Simulation summary

[SevenNet-0 (machine-learned potential)] Sr4Ni3PdSe8 (strontium nickel palladium selenide) (C2/m) (remark: doubtful: it relaxed to a cell whose proportions differ from the given one's by over 8%): arithmetic mean of the Voigt and Reuss shear moduli = 12.33 GPa, Young's modulus (Voigt–Reuss–Hill average) = 32.74 GPa, maximum zone-centre vibrational frequency of the computational cell = 237.7 cm-1, SrPdSe2–SrNiSe2 mixing energy (Cmcm endmembers as reference) = 0.057 meV/atom, Voigt-Reuss-Hill Poisson ratio ν_VRH = 0.328, longitudinal sound velocity vl (polycrystalline) = 3.067 km/s
[GGA-PBEsol] ZnBeTeS (Cm): relative permittivity εr (electronic contribution, averaged over directions) = 7.199, orientationally averaged refractive index in the long-wavelength limit = 2.683